## reduced-density amorphous InGaZnO₄ (ρ = 4.75 g cm⁻³), Ga atom (bonded to 5 O; to 4 O without the defect; 3.69 Å from the defect) at an O vacancy holding one H (charge -1; as H on metal; the missing O was bonded to 2 In and 1 Ga; nearest metals Ga at 1.9 Å, In at 2.0 Å, In at 2.2 Å, Zn at 3.3 Å and Zn at 3.4 Å)
HSE06 on r2SCAN geometries results
remark: such values missed their lab check; a learned potential made the glass; the structure isn't a minimum in HSE06; metals trap two of the electrons, and in HSE06 such forms are almost never as stable as charge +1
NQCC C_Q for Ga-71: 9.2 MHz